Simulation summary

According to r2SCAN+rVV10, polar orthorhombic Hf0.5Zr0.5O2 (space group Pca2₁) (Hf16Zr16O64 SQS (one configuration), (101) film strained biaxially by +2%, collective polarization reversal, o-t-o path) (remark: the tetragonal structure is distorted) has an average anion displacement during polarization switching, measured against the cations of 0.531 Å and a mean effective charge of an anion over its switching displacement of -1.94 e.